With PBEsol, we obtain for a film with its surfaces parallel to the (100) planes of HfWTi<sub>2</sub>O<sub>8</sub> (hafnium tungsten titanium oxide) (~10 Å thick ({100} of the parent tetragonal lattice), outermost O replaced by S) a total magnetic moment per atom of 0.15 μB per atom.
With PET-OMat-S (machine-learned potential), we obtain for Ge<sub>6</sub>S<sub>3</sub>Se<sub>2</sub>SnTe<sub>2</sub> in Imm2 a highest Gamma-point phonon wavenumber of the calculated cell of 259.2 cm-1.
With PBEsol, we obtain for a Zn atom occupying a Ga lattice site in La<sub>5</sub>Ru<sub>2</sub>Ga intermetallic in Fmmm (1/4 substitution) a substitution energy E<sub>sub</sub> of 0.70 eV.
Calculations on a neutral Mg-site vacancy (next to 2 Mg and 6 Zn) in Mg<sub>4</sub>Zn<sub>3</sub> intermetallic in R-3 (28-atom host supercell, Zn-rich regime) with PBEsol yield a defect formation enthalpy ΔH<sub>f</sub> of 0.15 eV.
With HSE06, we obtain for a neutral Ag-on-Pd antisite in CaPd<sub>2</sub>Ag<sub>4</sub> intermetallic in I4/mmm (28 atoms/cell) an electronic density of states near the Fermi level (within about 0.4 eV) of 0.254 states/eV per atom.
Calculations on a neutral Si-on-Mo antisite (site 1 of 3) in MoSiC2 in P1 (24-atom cell, from the pure elements) with LDA (remark: doubtful: it includes the strain energy of another functional's geometry) yield a defect formation enthalpy ΔH<sub>f</sub> of 0.45 eV.
Calculations on a neutral N-site vacancy in Hf<sub>4</sub>ZnAlN<sub>2</sub> (hafnium zinc aluminum nitride) in P-6m2 (32 atoms/cell) with HSE06 yield an electronic density of states near the Fermi level (within about 0.4 eV) of 0.331 states/eV per atom.
With r2SCAN, we obtain for C<sub>4</sub>Ge<sub>2</sub>PbSi<sub>3</sub>Sn<sub>2</sub> in P1 an electronic density of states near the Fermi level (within about 0.4 eV) of 0.179 states/eV per atom.
With r2SCAN, we obtain for Mg<sub>5</sub>Pt<sub>6</sub>Al intermetallic in Immm a cell length a of 4.181 Å, a length of lattice vector b of 7.000 Å and a unit-cell edge length c of 12.48 Å.
With r2SCAN, we obtain for Y<sub>8</sub>RuIrSe<sub>6</sub> (yttrium ruthenium iridium selenide) in Immm a formation energy of -1.69 eV per atom.
With vdW-DF2, we obtain for a (100) slab of RhNi<sub>3</sub> intermetallic in I4/mmm (3.5 Å thick layer) (remark: doubtful: it includes the strain energy of another functional's geometry) an E<sub>surf</sub> of 1.58 J/m2.
With LDA, we obtain for GeBiSbTe4 in Pm (remark: doubtful: it includes the strain energy of another functional's geometry) a formation energy of -0.11 eV per atom.